First-principles data

| Crystal | Symmetry | System | Functional | Remark | Result |
|---|---|---|---|---|---|
| HfSeTe | P3m1 | neutral Hf vacancy, 27-atom cell | DFT (LDA) | - | DOS within ~0.4 eV of E_F 0.326 states/eV per atom |
| YGe3 | C2/c | Hf substituting for Y, 1 in 8 | DFT-PBEsol | - | DOS within ~0.4 eV of E_F 0.312 states/eV per atom |
| TaNbW2S7O | Cm | - | DFT-PBE | - | DOS within ~0.4 eV of E_F 0.361 states/eV per atom |
| Hf2SiAs3 | P-4m2 | - | DFT-PBEsol | - | DOS within ~0.4 eV of E_F 0.285 states/eV per atom |
| NiB | Cmcm | Cu atom occupying a Ni lattice site (Cu_{Ni}), 8.33% Cu substitution | r2SCAN+rVV10 | - | DOS within ~0.4 eV of E_F 0.300 states/eV per atom |
| D03 Cu3Al | Fm-3m | Ni atom occupying a Cu lattice site (Ni_{Cu}) (next to 4 Al and 4 Cu), 1 out of 24 | DFT (LDA) | doubtful: the k-mesh, or the interpolation on it, may be too coarse | DOS within ~0.4 eV of E_F 0.273 states/eV per atom |
| Si3C | R3m | B atom occupying a C lattice site (B_{C}), 6.25% B substitution | DFT-PBEsol | - | DOS within ~0.4 eV of E_F 0.206 states/eV per atom |
| TaWS4 | P-6m2 | neutral S vacancy (V_{S}) (next to 3 W), 24-site supercell | PBE+D3(BJ) | - | DOS within ~0.4 eV of E_F 0.388 states/eV per atom |
| Mo3Ag | P2/m | neutral N interstitial, 24-atom cell | r2SCAN+SOC | - | DOS within ~0.4 eV of E_F 0.635 states/eV per atom |
| B2 ScAg | Pm-3m | Ta substituting for Sc, 1 in 16 | optB86b-vdW | - | DOS within ~0.4 eV of E_F 1.043 states/eV per atom |
| Si6C5Ge | Cm | - | DFT-PBE | - | DOS within ~0.4 eV of E_F 0.101 states/eV per atom |
| WSnS2Se2 | P3m1 | V substituting for W, 1 in 4 | DFT (LDA) | - | DOS within ~0.4 eV of E_F 0.286 states/eV per atom |
| Pd3Ni4Ge4Si | Fmm2 | Co atom occupying a Pd lattice site (Co_{Pd}) (site 1 of 2), 1 out of 6 | DFT-PBEsol | doubtful: the average over energy may be far from the value at the Fermi level itself, and can even change the other way | DOS within ~0.4 eV of E_F 0.502 states/eV per atom |
| RuNbO4 | Cmmm | F atom occupying an O lattice site (F_{O}) (next to 2 Nb and 1 Ru), 1 out of 16 | PW91 | - | DOS within ~0.4 eV of E_F 0.558 states/eV per atom |
| ordered AlP0.75Sb0.25 | R3m | Zn atom occupying an Al lattice site (Zn_{Al}) (site 4 of 4), 1 out of 16 | DFT-PBEsol | - | DOS within ~0.4 eV of E_F 0.071 states/eV per atom |
| WVS4 | P-6m2 | Bi substituting for V, 1 in 4 | r2SCAN+rVV10 | - | DOS within ~0.4 eV of E_F 0.233 states/eV per atom; electron spin polarization in an energy window around E_F 10.46 %; total spin moment per cell 3.32 μB; largest on-site spin moment 1.125 μB |